monoclinic Ti₂SiGe (C2/m) | PBE | lowest q = 0 optical phonon frequency ν_opt (minus sign if imaginary): 69.51 cm-1
monoclinic IrAgTe₄ (P2₁/c) | PET-MAD-S 1.6 (machine-learned potential) | lowest q = 0 optical phonon frequency ν_opt (minus sign if imaginary): 26.62 cm-1
CsNa3O2 (C2/m) | MACE-MPA-0 (machine-learned potential) | lowest q = 0 optical phonon frequency ν_opt (minus sign if imaginary): 20.90 cm-1
CoAu3Cu2Sn6 (P-3m1) | PET-OMat-S (machine-learned potential) | lowest q = 0 optical phonon frequency ν_opt (minus sign if imaginary): 34.02 cm-1
CdZn4STe4 (Imm2) | Stillinger-Weber (force field) | lowest q = 0 optical phonon frequency ν_opt (minus sign if imaginary): 52.35 cm-1
Ag2CuSn (P21/m) | PBEsol | lowest q = 0 optical phonon frequency ν_opt (minus sign if imaginary): 70.39 cm-1
orthorhombic WCrSi₄ (Cmmm) | PET-OMat-S (machine-learned potential) | lowest q = 0 optical phonon frequency ν_opt (minus sign if imaginary): 188.0 cm-1
MnFe3 (Cmmm) | SevenNet-l3i5 (machine-learned potential) | lowest q = 0 optical phonon frequency ν_opt (minus sign if imaginary): 30.20 cm-1
FeNiAs4 (R-3m) | PET-OMat-S (machine-learned potential) | lowest q = 0 optical phonon frequency ν_opt (minus sign if imaginary): 84.59 cm-1
trigonal Ti₂VCN₂ (P3̄m1) | PET-OMAD-S (machine-learned potential) | lowest q = 0 optical phonon frequency ν_opt (minus sign if imaginary): 165.3 cm-1
Ga3PAsSb (Cm) | PET-OMAD-S (machine-learned potential) | lowest q = 0 optical phonon frequency ν_opt (minus sign if imaginary): 65.07 cm-1
monoclinic AuCuAl₂ (P2₁/m) | PET-MAD-S 1.6 (machine-learned potential) | lowest q = 0 optical phonon frequency ν_opt (minus sign if imaginary): 60.47 cm-1
monoclinic TaAsP (C2/m) | PBEsol | lowest q = 0 optical phonon frequency ν_opt (minus sign if imaginary): 129.0 cm-1
monoclinic NbVAs₄ (Cm) | PBE | lowest q = 0 optical phonon frequency ν_opt (minus sign if imaginary): 123.5 cm-1
trigonal In₂PSb (P3m1) | PET-OMat-S (machine-learned potential) | lowest q = 0 optical phonon frequency ν_opt (minus sign if imaginary): 33.80 cm-1
monoclinic GaAlSb₂ (Cm) | PET-OMat-S (machine-learned potential) | lowest q = 0 optical phonon frequency ν_opt (minus sign if imaginary): 46.77 cm-1
orthorhombic Na₃Ag₂Cl₅ (Immm) | PBEsol | lowest q = 0 optical phonon frequency ν_opt (minus sign if imaginary): 36.70 cm-1
Mg4PdZn (C2/m) | PET-OMat-S (machine-learned potential) | lowest q = 0 optical phonon frequency ν_opt (minus sign if imaginary): 49.78 cm-1
orthorhombic Ta₆CN₅ (Amm2) | PBE | lowest q = 0 optical phonon frequency ν_opt (minus sign if imaginary): 135.9 cm-1
Ga5AsSb4 (I-4) | PBEsol | lowest q = 0 optical phonon frequency ν_opt (minus sign if imaginary): 67.68 cm-1
rhombohedral MgPbSSe (R3m) | PBE | lowest q = 0 optical phonon frequency ν_opt (minus sign if imaginary): 66.96 cm-1
In2Al3As4Sb (R3m) | PBEsol | lowest q = 0 optical phonon frequency ν_opt (minus sign if imaginary): 32.51 cm-1
hexagonal Ca₃SSe₂ (P6̄m2) | PET-OMat-S (machine-learned potential) | lowest q = 0 optical phonon frequency ν_opt (minus sign if imaginary): 71.49 cm-1
monoclinic FeNi₂ (P2/m) | EAM (force field) | lowest q = 0 optical phonon frequency ν_opt (minus sign if imaginary): 146.3 cm-1
orthorhombic In₂BrI (Amm2) | LDA | lowest q = 0 optical phonon frequency ν_opt (minus sign if imaginary): 18.63 cm-1
rhombohedral GeBiSbTe₄ (R3m) | LDA | lowest q = 0 optical phonon frequency ν_opt (minus sign if imaginary): 36.48 cm-1
rhombohedral potassium yttrium tetrafluoride (R3̄m) | LDA (remark: doubtful) | lowest q = 0 optical phonon frequency ν_opt (minus sign if imaginary): 91.98 cm-1
tetragonal MoGeSi (I4mm) | r2SCAN | lowest q = 0 optical phonon frequency ν_opt (minus sign if imaginary): 198.3 cm-1
tetragonal potassium gold(III) chloride (I4/mcm) | LDA | lowest q = 0 optical phonon frequency ν_opt (minus sign if imaginary): 22.52 cm-1
orthorhombic In₂GaTe₃ (Immm) | MACE-MPA-0 (machine-learned potential) | lowest q = 0 optical phonon frequency ν_opt (minus sign if imaginary): 25.75 cm-1
rhombohedral BiSbBr₆ (R3) | PET-OMAD-S+D3(BJ) (machine-learned potential) | lowest q = 0 optical phonon frequency ν_opt (minus sign if imaginary): 41.37 cm-1
rhombohedral InAl₄P₃As₂ (R3m) | PBE | lowest q = 0 optical phonon frequency ν_opt (minus sign if imaginary): 48.57 cm-1